We ran DD-r2SCANH on a germanium dopant on an aluminum site (GeAl) (site 2 of 2) in rhombohedral AlInSb2 [R3m, #160] (1 of 8 replaced) and found that its theoretical energy of the lowest unoccupied state relative to the highest occupied state is 0.000 eV.
We ran rev-vdW-DF2 on Sc substituting for Y (6-fold site) in Y8S7 [I4/mmm] (1 in 16) and found that its theoretical energy of the lowest unoccupied state relative to the highest occupied state is 0.000 eV.
When an arsenic dopant on a tellurium site (AsTe) in hexagonal WSTe [P-6m2, #187] (1 of 8 replaced) is calculated with SCAN+rVV10, the theoretical energy of the lowest unoccupied state relative to the highest occupied state is 0.000 eV.
We ran BLYP on a rhodium dopant on a magnesium site (RhMg) (4-fold site) in trigonal Nb6Mg3O11 [P-3m1, #164] (1 of 6 replaced) and found that its theoretical energy of the lowest unoccupied state relative to the highest occupied state is 0.041 eV.
We ran HSEsol on a neutral O interstitial in Hg10SSeTe8 [P1] (40-atom cell) and found that its theoretical energy of the lowest unoccupied state relative to the highest occupied state is 0.151 eV.
When a titanium dopant on a lutetium site (TiLu) in monoclinic LuYLa2O6 [P2_1/c, #14] (1 of 4 replaced) is calculated with DD-PBE0, the theoretical energy of the lowest unoccupied state relative to the highest occupied state is 3.255 eV, the total magnetic moment per cell is 1 Bohr magnetons and the largest on-site spin moment is 0.746 Bohr magnetons.
When an antimony dopant on a tin site (SbSn) in triclinic SnSiTe3 [P-1, #2] (1 of 6 replaced) is calculated with HSE06, the theoretical energy of the lowest unoccupied state relative to the highest occupied state is 0.000 eV.
We ran HSE06 on a zinc dopant on a mercury site (ZnHg) (site 5 of 5) in monoclinic Hg5CdSTe5 [Cm, #8] (1 of 15 replaced) and found that its theoretical energy of the lowest unoccupied state relative to the highest occupied state is 0.154 eV.